| crystal | symmetry | system | method | remark | result | expt. |
|---|---|---|---|---|---|---|
| ordered W0.5Mo0.5 | Cmmm | - | PBE+rVV10L | - | density of states within about 0.2 eV of the Fermi level 0.532 states/eV per atom | - |
| Cr3Se4 | C2/m | - | DFT-PBEsol | - | density of states within about 0.2 eV of the Fermi level 0.406 states/eV per atom; spin polarisation near the Fermi level 17.13 %; largest spin moment on one atom 2.929 μB | ordered moment = 4 μB (for Cr, 4.2 K, Cr I site) |
| TiMoSi4 | F222 | (110) surface, 8.2 Å film | rVV10 | - | density of states within about 0.2 eV of the Fermi level 0.539 states/eV per atom | - |
| WZrSi2 | Pmc21 | - | optB88-vdW | - | density of states within about 0.2 eV of the Fermi level 0.616 states/eV per atom | - |
| SnLiMg(110) surface | F-43m | 9.0 Å film | r2SCAN+D3(BJ) | - | density of states within about 0.2 eV of the Fermi level 0.554 states/eV per atom | - |
| bcc niobium | - | - | rev-vdW-DF2 | - | density of states within about 0.2 eV of the Fermi level 1.540 states/eV per atom; mean Fermi velocity 5.581 10⁵ m/s | - |
| TiAl2 | - | (001) film, about 12 Å thick, with Si for the outermost Al | DFT-PBE | - | density of states within about 0.2 eV of the Fermi level 0.508 states/eV per atom | - |
| CSi3(11-20) surface | R3m | 8.2 Å film | DFT-PBEsol | - | density of states within about 0.2 eV of the Fermi level 0.288 states/eV per atom | - |
| Ni2CoFe(110) surface | Pmmm | 8.0 Å film | DFT-PBEsol | - | density of states within about 0.2 eV of the Fermi level 0.925 states/eV per atom; spin polarisation near the Fermi level -66.59 %; largest spin moment on one atom 2.786 μB | - |
| TlNi2S2 | - | slab cut parallel to the (101) plane, about 7 Å thick, with Se for the outermost S | r2SCAN+rVV10 | - | density of states within about 0.2 eV of the Fermi level 0.921 states/eV per atom | - |
| alpha-iron(110) surface | - | 16.0 Å film | DFT-PBE | - | density of states within about 0.2 eV of the Fermi level 1.051 states/eV per atom; spin polarisation near the Fermi level 20.76 %; largest spin moment on one atom 2.556 μB | - |
| Th2Cu | - | (101) film, about 9 Å thick | DFT (LDA) | - | density of states within about 0.2 eV of the Fermi level 1.367 states/eV per atom | - |
| FeB-type titanium monosilicide(010) surface | Pnma | 10.9 Å film | DFT-r2SCAN | - | density of states within about 0.2 eV of the Fermi level 0.510 states/eV per atom | - |
| MnP-type platinum monogermanide(100) surface | Pnma | 11.5 Å film | DFT-PBE | doubtful | density of states within about 0.2 eV of the Fermi level 0.313 states/eV per atom | - |
| Ni2Ge | P63/mmc | - | DFT-PBEsol | - | density of states within about 0.2 eV of the Fermi level 0.599 states/eV per atom | - |
| Cu (copper) | - | slab cut parallel to the (111) plane, about 10 Å thick, with Ir for the outermost Cu | revPBE | - | density of states within about 0.2 eV of the Fermi level 0.787 states/eV per atom | - |